orthorhombic Ca$_{3}$LuB$_{3}$O$_{9}$ (Ama2) / r2SCAN meta-GGA / mean atomic volume: 11.9 Å³/atom
tetragonal InZr$_{5}$Sb$_{2}$ (I4/mcm) / r2SCAN+rVV10 / net spin moment: 0.00 μB/atom
rhombohedral LuSF (R$\bar{3}$m) / r2SCAN meta-GGA / ΔH$_{f}$: -3.23 eV per atom
BiB3O6 (C2) / r2SCAN, of the electrons alone, at long wavelengths / double refraction: 0.171 / refractive index: 1.962 [observed: refractive index 1.8111 (at 589 nm, middle principal value)]
tetragonal Ir$_{2}$SrGe$_{2}$ (I4/mmm), wavelength: 532, thickness: 10 / PBEsol, for the best-conducting or the mean polarisation (remark: above a zero of ε1 at 1.83 eV that is too damped to count) / ħω_p of the lowest plasmon (most conductive polarisation or polarisation average): 14.91 eV
Ni2GaAl (Fm-3m) / r2SCAN meta-GGA / net spin moment: 0.00 μB/atom
tetragonal BiRb$_{2}$F$_{5}$ (P4mm) / r2SCAN meta-GGA / ΔH$_{f}$: -2.70 eV per atom
LaIn3O6 (R3) / a calculation of effective masses (r2SCAN on HSE06's structure, without spin-orbit coupling) / m$_{h}$* along the lightest direction: 2.46 m0 / largest principal effective mass of holes: 11.97 m0 / splitting between the top two valence bands at the VBM: 0.25 eV / minimum energy separation to the next conduction band for states near the CBM: 3.01 eV / minimum splitting between the top two valence bands near the VBM: 0.09 eV
orthorhombic ZrNa$_{4}$Te$_{4}$ (Pnma) / HSE06 hybrid DFT / theoretical min. direct gap: 2.71 eV
hexagonal BeBaSi (P6$_{3}$/mmc) / r2SCAN meta-GGA / net spin moment: 0.00 μB/atom
tetragonal Zn$_{3}$Ru (I4/mmm) / r2SCAN meta-GGA / maximum atomic magnetic moment μ$_{max}$: 0.72 Bohr magnetons / spontaneous magnetization: 0.00 T / spin polarization ratio at the Fermi energy (absolute value): 0.0 % / energy of the lowest non-ferromagnetic order relative to the ferromagnetic state: -10 meV per magnetic atom
TlIn3Br4 (Pmmn) / a fit to the RPA's screening (on r2SCAN's bands) / screening parameter μ: 1.13 Å⁻¹
orthorhombic Sn$_{6}$NiLu$_{2}$ (Cmmm) / r2SCAN meta-GGA / ⟨σ$_{abs}$⟩/V over the 700–1350 nm band for a small sphere in H₂O: 4.0 μm² per μm³ / ⟨σ$_{abs}$⟩/V over the 400–700 nm band for a small sphere in H₂O: 12.6 μm² per μm³
rhombohedral strontium orthoarsenate (R$\bar{3}$m) / r2SCAN meta-GGA / electron DOS mass: 0.43 m0 / lightest principal electron mass: 0.43 m0 / electron effective mass in the heaviest direction: 0.44 m0 / vertical energy gap from the conduction band edge to the next band up: 1.16 eV / m*$_{DOS}$,h: 6.15 m0 / m$_{h}$* along the lightest direction: 2.05 m0
triclinic Pd$_{2}$Rh$_{4}$Nb$_{3}$B$_{6}$ (P1) / r2SCAN meta-GGA / calculated density: 9.39 g/cm3 / cohesive energy per atom: 6.28 eV per atom / density of states at the Fermi level: 0.207 per eV per atom
cubic Tl$_{3}$Dy (Pm$\bar{3}$m) / PBEsol, fully quasi-harmonic / mean linear thermal expansion coefficient at 300 K (full QHA, PBEsol): 23.8 10⁻⁶/K
triclinic H$_{3}$F$_{6}$N (P1) / the Bethe-Salpeter equation for an X-ray absorption spectrum (on r2SCAN's bands) / Bethe–Salpeter N 1s photoabsorption cross section at the lowest-energy peak: 24.445 Mb
ZrSnSe2S2 (P-3m1) / HSE06 hybrid DFT / theoretical min. direct gap: 1.62 eV
tetragonal Cd$_{2}$MgLi (I4/mmm) / DFT (PBE) / net spin moment: 0.00 μB/atom
paraelectric antimony sulfide iodide / r2SCAN+rVV10 / calculated density: 5.17 g/cm3 / energy relative to the most stable decomposition products: -39 meV/atom / cohesive energy per atom: 2.82 eV per atom [observed: density 5.33 g/cm³ (308 K, X-ray)]
tetragonal Tl$_{15}$Na$_{4}$Te$_{20}$ (P4) / r2SCAN+rVV10 / calculated density: 7.46 g/cm3 / energy relative to the most stable decomposition products: 70 meV/atom / cohesive energy per atom: 2.63 eV per atom / density of states at the Fermi level: 0.22 per eV per atom
orthorhombic Rb$_{2}$AsP$_{2}$ (Fmmm) / r2SCAN meta-GGA / electron DOS mass: 1.469 m0 / lightest principal electron mass: 0.78 m0 / electron effective mass in the heaviest direction: 1.50 m0 / vertical energy gap from the conduction band edge to the next band up: 0.30 eV / m*$_{DOS}$,h: 0.877 m0 / m$_{h}$* along the lightest direction: 0.508 m0
rhombohedral Al$_{2}$MgTe$_{4}$ (R$\bar{3}$m) / r2SCAN+rVV10 / splitting between the top two valence bands at the VBM: 0.18 eV / minimum energy separation to the next conduction band for states near the CBM: 0.17 eV / minimum splitting between the top two valence bands near the VBM: 0.00 eV / N$_{v}$*K* (electrons): 8.4
orthorhombic Hf$_{2}$LiN$_{3}$ (Cmcm) / r2SCAN meta-GGA / electron DOS mass: 1.047 m0 / lightest principal electron mass: 0.23 m0 / vertical energy gap from the conduction band edge to the next band up: 1.74 eV / m*$_{DOS}$,h: 2.22 m0 / m$_{h}$* along the lightest direction: 0.178 m0 / splitting between the top two valence bands at the VBM: 0.83 eV